At the r2SCAN+rVV10 level, HNEt2 adsorbed on bare Ru(0001) (coverage 0.99 per nm², intact) shows a shortest adsorbate–surface N–Ru distance of 2.24 angstrom, a maximum adsorption-induced C–N bond length change of 0.033 angstrom and a maximum adsorption-induced C–H bond length change of -0.012 angstrom.
At the rev-vdW-DF2 level, loss of one H atom from adsorbed CCHCHCHCHC to the surface, forming CCHCHCCHC* and H*, on Si-terminated TiSi2 (C54) (111) (remark: not checked against measurements; the surface itself rearranges) shows a reaction energy E_rxn, non-interacting separate adsorbates of -0.14 eV.
At the optB88-vdW//r2SCAN+rVV10 level, the reaction [CH3S]* + HfCp(NMe2)3 → NMe2* + [CH3S]Hf(C5H5)(NMe2)2 (HfCp(NMe2)3 = (cyclopentadienyl)tris(dimethylamido)hafnium) at a full inhibitor layer of methanethiol (bound by MeSH + OH* → CH3S* + H2O; 3.3 per nm²) on non-crystalline HfO2 with 6.7 surface OH groups per square nanometer (1.19 nm² cell) (remark: not checked against measurements; from a constrained structure, not a true saddle; one patch of a glass that a learned potential made; the true top may be higher) shows an apparent barrier (transition state vs. separated reactants) of -0.56 eV and an E_a from the adsorbed state of 0.70 eV.
According to r²SCAN, a single N-for-O substitution in a low-density model of amorphous InGaZnO4 at 5.53 g/cm³ (at an O site originally bonded to Ga at 1.86 Å, Zn at 1.94 Å, In at 2.32 Å, In at 2.40 Å) (remark: a learned potential made the glass; not checked against measurements, and a related check on crystals missed; a single hole may be bound too weakly; one site in one model) has an effective electron correlation energy (U) of 0.21 eV.
According to r²SCAN, N trapped at a vacancy of Ta in TaC (Fm-3m) (N next to 5 Ta, host C displaced off the lattice sites) has a nearest N–Ta separation of 2.18 angstrom, a distance from N to the nearest ideal C lattice site (vacant) of 0.14 angstrom and a shortest N–V_Ta distance of 2.4 angstrom.
According to r2SCAN ΔSCF on r2SCAN+rVV10 geometries, a surface O atom (bonded to 2 Si; 1.6 Å below the surface's top heavy atom; one of 5 alike) of α-quartz SiO2(10-10) with 7.6 vicinal silanols per nm² (remark: its lab check passed, but had no case like this) has an O 1s XPS binding energy on the vacuum scale with single-line experimental calibration of 538.41 eV, a binding energy offset of the oxygen 1s photoemission peak from the substrate's own peak of 0.30 eV, an O 1s CLS in the initial-state approximation, relative to the substrate peak of 0.11 eV and a final-state component of the O 1s CLS (referenced to the substrate line) of 0.19 eV.
According to RPBE, Ti substituting for Si at the metastable form of the coincidence interface of C54 TiSi2(001) with N-terminated wurtzite AlN(000-1) (one antisite atom per 0.79 nm², matched at 4:9 surface cells, rotated by 0.1°, AlN strained by 2.5% and 1.9%, with a the shortest axis and c the longest) (remark: the same calculation in r2SCAN missed its lab check; an idealized interface, with no sites tried inside the AlN; the clean interface may be only metastable; the fracture surfaces are metastable; the conductor would break within itself first; includes a transfer of charge that parted faces wouldn't have) has a per-antisite change in the ideal work of separation (Rice–Wang), AlN fracture surface, negative if embrittling of -3.62 eV.
According to r2SCAN+rVV10, Al,Nb-codoped polar orthorhombic HfO2 (Pca2₁) with 6.25% Al and 6.25% Nb on the cation sites (stress-free, one quasi-random Hf28Al2Nb2O64 cell, uniform polarization reversal with oxygen crossing the cation planes, through Pbcm) has a V‡ per cation site of 31.87 Å3 and a calculated E_g (at the transition state) of 3.62 eV.
According to r²SCAN, the bcc W(110) / about 10 Å of melt-quenched Ta3SiN2 / bcc W(110) junction (mean of 3 small samples, listed from the bottom up, close-packed rows parallel) (remark: this method missed its lab check; a learned potential made the glass) has an unrelaxed work of separation at the weakest rigid cut of 4.66 J/m2 and a relaxed separation work at the cut weakest under rigid separation of 3.32 J/m2.
According to r2SCAN+rVV10//rev-vdW-DF2, the reaction Rh(CH2CHCHCH2)* + O* → Rh* + CH2CHCHCH2O* on Rh(211) (remark: this method puts whole depositions too far uphill; the slab's lower magnetic state isn't used) has a reaction energy E_rxn, non-interacting separate adsorbates of 0.65 eV.
According to r²SCAN, oxygen interstitial defect in a-In-Zn-O, In/Zn = 2/1 (at a site where it rests at charge 0 as a peroxide ion, with O bonded to In at 2.22 Å, In at 2.25 Å, and O bonded to In at 2.22 Å, In at 2.31 Å, Zn at 2.40 Å) (remark: a learned potential made the glass; not checked against measurements, and a related check on crystals missed; one site in one model) has a charge-state transition level (0/2−) referenced to the VBM of 0.57 eV.
At the RPBE//r2SCAN+rVV10 level, β-Si3N4(0001) (6.0 NH2/nm², 6.0 NH/nm²) after Br substitution of 0.7 NH2/nm² (1.50 nm² cell) shows a vacuum-level shift ΔE_vac from the unmodified surface, with the slab-interior potential as reference of 0.32 eV.